First-principles data

1. Ba₃Sr₂CaSi₂Cl₄ in No. 5: HSE06 V/N 34 Å3/atom
2. SnSi₃ in No. 59, at the lattice parameters of GeSi₃: GFN1-xTB (tight binding) (remark: without LO-TO splitting) highest Γ-point phonon frequency 548 1/cm
3. Y6AsPSe4 in C2/m: r2SCAN V/N 24 Å3/atom
4. WMo₂STe₃Se₂ in No. 8, +3% biaxial (001) strain at constant perpendicular cell length: HSE06 calculated lowest direct band-gap energy E_dir 1.391 eV
5. Ga3VO7 in R3m, -1% biaxial strain in the (11-20) plane: PET-OMat-S (machine-learned potential) V/N 12 Å3/atom
6. Ba3PtAu2Sb3 in R32: SCAN+rVV10 V/N 30 Å3/atom
7. Li2GaAlO4 in I-4: mBEEF (remark: doubtful) harmonic average of the effective mass of holes over crystal directions 3.570 m0
8. ZrIrZnIn in No. 216: MACE-MPA-0 (machine-learned potential) Hill-averaged shear modulus GH 41.78 GPa, Young's modulus E in the Hill approximation 114.8 GPa, elastic stiffness coefficient c11 169.7 GPa, elastic stiffness coefficient c12 143.8 GPa, elastic stiffness coefficient c44 86.52 GPa, Hill-averaged Poisson ratio 0.374